First-principles data

Q: What does r²SCAN give for Sr3AgAl4 in Pmmn?
A: The bulk modulus is 37 GPa.

Task: estimate the r2SCAN+rVV10 result for Au4Bi2SbSn in I4/mmm, no. 139.
Answer: bulk modulus 89 GPa

Task: estimate the r²SCAN result for AlO3Si in P-31m, no. 162.
Answer: bulk modulus 167 GPa

Q: What does r²SCAN give for Ga2Mg4Sr in Cmmm, no. 65?
A: The bulk modulus is 43 GPa.

Q: What does r2SCAN+U give for Tutton salt Rb2Ni(SeO4)2·6H2O?
A: The bulk modulus is 27 GPa.

Task: estimate the r²SCAN result for Ag2Ca2Sr in P4/mbm, no. 127.
Answer: bulk modulus 30 GPa

Task: estimate the r2SCAN+rVV10 result for GaSe2 in P1, no. 1.
Answer: bulk modulus 27 GPa

Q: What does r²SCAN give for CHfTi in P3m1, no. 156?
A: The bulk modulus is 143 GPa.

Q: What does r²SCAN give for Sc4PtZn3 in Pmmm?
A: The bulk modulus is 95 GPa.

Q: What does r2SCAN+rVV10 give for PdTe2Zr in P3m1, no. 156?
A: The bulk modulus is 39 GPa.

Task: estimate the r²SCAN result for Mo2TaW in P4/mmm, no. 123.
Answer: bulk modulus 269 GPa

Task: estimate the r²SCAN result for AlCo2Mg in P4/mmm, no. 123.
Answer: bulk modulus 91 GPa